Computed values

Formula; Symmetry; System; Theory; Remark; Result
GaN(10-10) (clean surface); -; "surface N atom (bonded to 3 Ga, and to Pt of the adsorbate; level with the adsorbate-free surface's top heavy atom) beside intact adsorbed Pt(MeCp)Me3, coverage = 1.01/nm2"; r2SCAN ΔSCF on r2SCAN+rVV10 geometries; "its lab check passed, but had no case like this; partly dissociated, with a bond stretched by over 18%; at best metastable, as a reacted form is lower"; "core-level N 1s binding energy (from the vacuum level of the adsorbate-free surface, calibrated to one measured line) 401.48 eV; core-level N 1s binding-energy shift (relative to the substrate's own line) -0.31 eV; initial-state part of the N 1s shift (relative to the substrate's own line) -0.18 eV; final-state (screening) part of the N 1s shift (relative to the substrate's own line) -0.13 eV"
InAl7N8; Cm; B on N's site, an ordered alloy, on the 2a site with 4 Al neighbours at a mean 1.94 Å; DD-RSH-CAM; an unsure finite-size correction; "transition level above valence band (+6/+4) 0.87 eV; transition level below conduction band (+6/+4) 4.35 eV"